Calculated properties

CuPt2Hf(100) surface (I4/mmm), 7.9 Å film
functional: r²SCAN
average nearest-neighbor distance ⟨d_NN⟩: 2.741 Å
film thickness measured between the outermost atomic centers: 6.122 Å
separation of the closest pair of atoms: 2.695 Å

Sn2ZnPt9 (P4/mmm), neutral zinc-on-platinum antisite defect (ZnPt) (site 3 of 4), 24-atom cell, from the pure elements
functional: HSE
remark: doubtful: it includes the strain energy of another functional's geometry
E_form: -0.11 eV

AlPt2, thin film exposing the (100) face, about 11 Å thick
functional: HISS
calculated bandgap energy: 0.00 eV

Ti7MoC4 (R3m), neutral C vacancy (next to 6 Ti), 24-atom cell, from the pure elements
functional: DFT-LDA
remark: doubtful: it includes the strain energy of another functional's geometry
E_form: 3.00 eV

Co2NiCu2 (I4mm)
functional: GGA-PBEsol
elastic stiffness c13: 164.9 GPa
elastic stiffness c33: 266.5 GPa
elastic stiffness c44: 127.0 GPa
largest local magnetic moment (spin contribution): 1.665 Bohr magnetons
isotropic Poisson ratio (VRH): 0.314
isotropic aggregate V_P: 5.842 km/s

Ga2SSeTe (Cm)
functional: SevenNet-0+D3(BJ) (machine-learned potential)
E_f: -0.54 eV/atom

Ga2Ba3Si4 (C2/m)
functional: HISS
density of states N(E) averaged over approximately E_F ± 0.4 eV: 0.345 states/eV per atom

SnAg2SrS4 (I222)
functional: r²SCAN
remark: doubtful: two programs disagree under PBEsol
average nearest-neighbor distance ⟨d_NN⟩: 2.521 Å
c: 7.833 Å